First-principles data

According to HSE06 hybrid DFT, a Co_Ga center in zinc-blende GaP (spin-polarized, total moment 2 μB at charge state 0 and 3 μB at charge state -1) (remark: depends on the cell's size; such barriers missed their lab check, and real ones can be far lower) has an Eb (Marcus), hole capture, q = -1 of 0.05 eV. At the HISS level, the F_O-H_i complex in ordered Hf0.5Zr0.5O2 (Pc, No. 7) (on the O sublattice with 1 Hf and 2 Zr neighbours, average bond length 2.11 Å, total magnetization 1 μB for q = -1 and 0 μB for q = -2) (remark: one charge is never the lowest (negative U); one vibration describes it poorly; from an extrapolated curve; such barriers missed their lab check, and real ones can be far lower) shows a Marcus barrier for electron capture in charge state -1 of 0.21 eV. At the HISS level, the S_C-H_i complex in C (Fd-3m, No. 227) (spin-polarized, total moment 0 μB at charge state +1 and 1 μB at charge state 0) (remark: such barriers missed their lab check, and real ones can be far lower) shows a Marcus barrier for electron capture in charge state +1 of 0.42 eV. According to DD-r²SCAN, B on Si's site next to interstitial Cr in diamond cubic Si (Fd-3m) (net spin 4 μB at charge +1 and 5 μB at charge 0) (remark: such barriers missed their lab check, and real ones can be far lower) has an Eb (Marcus), hole capture, q = 0 of 0.02 eV. According to DD-r²SCAN, an As_O center in m-ZrO2 (O site in a shell of 3 Zr, mean radius 2.09 Å, charge states 0 and -1 with net moments of 1 μB and 0 μB respectively) (remark: it has rearranged away from the named sites; one charge is never the lowest (negative U); the host also self-traps holes; such barriers missed their lab check, and real ones can be far lower) has an Eb (Marcus), hole capture, q = -1 of 2.24 eV. According to DD-r²SCAN, a Co_La center in hexagonal La2O3 (net spin moment: 3 μB for charge -1, 2 μB for charge -2, metastable defect configuration for charge -1) (remark: it has rearranged away from the named sites; a real capture probably passes through an excited state; other motions may carry the capture; the carrier changes its orbital on the way; one vibration describes it poorly; the host also self-traps holes; from an extrapolated curve; such barriers missed their lab check, and real ones can be far lower) has an Eb (Marcus), hole capture, q = -2 of 1.36 eV. According to HSE06 hybrid DFT, the Be_Ga-V_O complex in monoclinic Ga2O3 (Ga site with 4 O neighbours at a mean 1.84 Å and O site with 3 Ga neighbours at a mean 1.91 Å, magnetic moment 1 μ_B at q = 0 and 0 μ_B at q = -1, metastable configuration at q = -1) (remark: one charge is never the lowest (negative U); the host also self-traps holes; from an extrapolated curve; such barriers missed their lab check, and real ones can be far lower) has an Eb (Marcus), hole capture, q = -1 of 0.78 eV. According to HISS, W on Hf's site next to a vacancy of Hf in monoclinic HfO2 (P21/c) (net spin 0 μB at charge 0 and 1 μB at charge -1) (remark: one charge is never the lowest (negative U); the carrier changes its orbital on the way; one vibration describes it poorly; the host also self-traps holes; from an extrapolated curve; such barriers missed their lab check, and real ones can be far lower) has an Eb (Marcus), hole capture, q = -1 of 0.15 eV. According to HISS, a Zn_Ti center in antiferrodistortive SrTiO3 (spin-polarized, total moment 1 μB at charge state -1 and 0 μB at charge state -2) (remark: one charge is never the lowest (negative U); depends on the cell's size; may include a distortion of the host itself; from an extrapolated curve; such barriers missed their lab check, and real ones can be far lower) has a Marcus barrier for electron capture in charge state -1 of 0.67 eV and an Eb (Marcus), hole capture, q = -2 of 0.09 eV. At the HISS level, interstitial C in 3C-SiC (F-43m) (net spin 0 μB at charge +2 and 1 μB at charge +1) (remark: the carrier changes its orbital on the way; such barriers missed their lab check, and real ones can be far lower) shows a Marcus barrier for electron capture in charge state +2 of 0.34 eV, a classical thermal barrier for hole capture from the 1D configuration-coordinate model, starting charge state +1 of 0.19 eV and an Eb (Marcus), hole capture, q = +1 of 0.16 eV. At the HISS level, Ir on Al's site in wurtzite AlN (P63mc) (net spin 1 μB at charge +1 and 2 μB at charge 0) (remark: such barriers missed their lab check, and real ones can be far lower) shows an Eb (Marcus), hole capture, q = 0 of 1.07 eV.